Calculated properties

| Crystal | Symmetry | Theory | Calculated band gap [eV] |
|---|---|---|---|
| Ac2CuO4 | I4/mmm | HSE | 3.18 |
| CoGeS | P2_1 | HSE | 0.97 |
| Y2OS | P4/nmm | HSE | 0.00 |
| C17H14CuN3S | P-1 | HSE | 2.15 |
| K3LaTe2O9 | P6_3/mmc | HSE | 4.75 |
| RaWN3 | C2/m | HSE | 2.07 |
| TlV4O8 | Cm | HSE | 1.43 |
| Hf3Ge2P | Immm | r²SCAN | 0.00 |
| Ca3PdSn3 | C2/m | r²SCAN | 0.00 |
| Ru2NbAl | P4/mmm | r²SCAN | 0.00 |
| MgTe6O13 | R-3 | HSE | 4.26 |
| RbPd(SO4)2 | P-1 | HSE | 1.19 |
| AgCuCrF6 | C2/c | HSE | 3.23 |
| Ba2CuF6 | Cmce | HSE | 4.75 |
| Hg4GeS6 | Cc | HSE | 1.13 |
| Ni2MnIrO8 | Cmmm | HSE | 0.00 |
| Ta2Te3 | C2/m | HSE | 0.00 |
| Li4ZrNbTe2O12 | P1 | r²SCAN | 0.00 |
| Li4CoCr3O8 | P2/m | r2SCAN+U | 2.40 |
| Sc2Ni5AlB2 | P4/mbm | r²SCAN | 0.00 |
| KLiMgO2 | C2/m | HSE | 5.13 |
| Ca11AlP9 | Iba2 | r²SCAN | 1.80 |
| TlMnBr2Cl | P4/mmm | r2SCAN+U+rVV10 | 3.65 |
| Rb2SrZn2Se4 | C2/m | HSE | 2.64 |
| Ba2MnS4 | Pnma | HSE | 0.00 |
| PaOSBr | R3m | HSE | 2.60 |
| Pb2SiO4 (lead orthosilicate) | P-1 | HSE | 3.63 |
| Ba(OH)Br·2H2O | P4/nmm | HSE | 6.32 |
| Ca3AlAs3 | Cmce | HSE | 1.62 |
| C5H8FNO2 | P2_12_12_1 | HSE | 6.97 |
| pyrite-type platinum diphosphide | - | HSE | 1.69 |
| C13H19N3O2 | P21 | HSE | 4.85 |